First-principles data

GaB2As3 (Imm2) ((001) biaxial strain, ε = +1%) was studied in HSE06@PBE, where its calculated smallest direct gap equals 1.534 eV.
Within PBE, Cd6S3SeTe2 (P3m1) ((0001) biaxial strain, ε = +3%) is found to have a strain normal to the (0001) plane of -2.514 %.
Within HSE06@PBE, ordered Na0.5Li0.5Se0.75S0.25 (P3m1) is found to have a calculated band gap of 1.34 eV.
AlGa5Sb6 (P3m1) was studied in PBE (remark: doubtful: the gap is so narrow that the bands may be crossed or inverted), where its calculated smallest direct gap equals 0.142 eV.
PdCoFe2 (P4/mmm) was studied in rVV10, where its net moment equals 1.85 μB per atom.
ordered AlAs0.25Sb0.75 (Cmmm) (at a pressure of 6 GPa) was studied in r2SCAN, where its lattice constant a equals 6.778 Å, its lattice constant b equals 13.57 Å, its lattice constant c equals 3.358 Å, its density equals 5.892 g/cm³, its mean distance to the nearest neighbour equals 2.816 Å and its shortest distance from Al to its first shell of neighbours equals 2.694 Å.
Within LDA, cubic Na3PSe4 (I-43m) is found to have a shear modulus (Hill average) of 8.28 GPa, a Young's modulus (Hill average) of 22.57 GPa, an elastic constant C11 of 45.81 GPa, an elastic constant C12 of 18.38 GPa and an elastic constant C44 of 5.83 GPa.
AlRu2Ti (P4/mmm) (+3% [001] uniaxial strain) was studied in PBEsol (remark: without LO-TO splitting), where its top optical phonon equals 335 cm⁻¹.
Within PBE, Al3Fe (Pm-3m) (remark: doubtful) is found to have a density of states within about 0.2 eV of the Fermi level of 0.761 states/eV per atom, a mean Fermi velocity of 3.618 10⁵ m/s, a shear modulus (Hill average) of 67.28 GPa, a Young's modulus (Hill average) of 172.1 GPa, an elastic constant C11 of 191.1 GPa and an elastic constant C12 of 99.38 GPa. Experiment gives Al3Fe (C2/m) a Young's modulus of 130 GPa.
VNiSbO6 (Cc) (lattice parameters set to NiVBiO6 values) was studied in r²SCAN+rVV10, where its largest spin moment on one atom equals 1.586 μB.
Within PET-MAD-S 1.6 (machine-learned potential), BiCu (P6_3/mmc) (+1.2% [1-100] uniaxial strain) is found to have a volume of 21.3 Å³ per atom.
TiZn2GeO6 (R3) was studied in PBE+rVV10L+U, where its calculated band gap equals 3.12 eV.